Calculated properties

YMg(110) on titanium ditelluride (0001) by r2SCAN+rVV10 → ideal work of separation (W_sep) 1.59 J m-2, minimum distance across the interface d_min 2.78 angstrom, work function of YMg minus that of TiTe₂ -1.29 eV